First-principles data

P4/mmm TaRu(111) on P-3m1 CaMg2As2(10-11) was studied in r2SCAN+rVV10, where its closest atomic contact across the interface equals 2.61 Å and its interface dipole potential step ΔV equals 1.61 eV. the Nb3Pt (111) [Pm-3n]/Ca2AsI (0001) [R-3m] interface was studied in r2SCAN+rVV10, where its closest atomic contact across the interface equals 2.80 Å and its interface dipole potential step ΔV equals -0.0395 eV. Within r2SCAN+rVV10, the TiN (100) [Fm-3m]/Li2ZrF6 (10-10) [P-31m] interface is found to have a closest atomic contact across the interface of 2.28 Å and an interface dipole potential step ΔV of 0.370 eV. Within r2SCAN+rVV10, I4/mcm Hf2Ge(101) on 4H SiC(11-20) is found to have a closest atomic contact across the interface of 2.10 Å and an interface dipole potential step ΔV of -1.38 eV. the CuAu3 (110) [Pm-3m]/ZnSe (110) [F-43m] interface was studied in r2SCAN+rVV10, where its closest atomic contact across the interface equals 2.32 Å and its interface dipole potential step ΔV equals -0.171 eV. the Au (100) [Fm-3m]/Ca4P2O (001) [I4/mmm] interface was studied in r2SCAN+rVV10, where its closest atomic contact across the interface equals 2.55 Å and its interface dipole potential step ΔV equals 2.41 eV. the Ti (10-10) [P63/mmc]/InSbS3 (001) [Pnma] interface was studied in r2SCAN+rVV10, where its closest atomic contact across the interface equals 2.35 Å and its interface dipole potential step ΔV equals -0.479 eV. Within r2SCAN+rVV10, Fm-3m Ag(111) on P63/mmc MoS2(0001) is found to have a closest atomic contact across the interface of 2.78 Å and an interface dipole potential step ΔV of 0.0515 eV. Within r2SCAN+rVV10, Fd-3m LuIr2(111) on P42/mnm MgF2(101) is found to have a closest atomic contact across the interface of 2.10 Å and an interface dipole potential step ΔV of -0.132 eV. the NbAs (103) [I41md]/LiC (101) [Immm] interface was studied in r2SCAN+rVV10, where its closest atomic contact across the interface equals 2.22 Å and its interface dipole potential step ΔV equals 1.30 eV. Within r2SCAN+rVV10, the AuSn (10-11) [P63/mmc]/CdSe (10-10) [P63mc] interface is found to have a closest atomic contact across the interface of 2.56 Å and an interface dipole potential step ΔV of -0.575 eV. the Ag (100) [Fm-3m]/Bi2O2Se (101) [I4/mmm] interface, fit 2 was studied in r2SCAN+rVV10, where its closest atomic contact across the interface equals 2.55 Å and its interface dipole potential step ΔV equals 0.952 eV.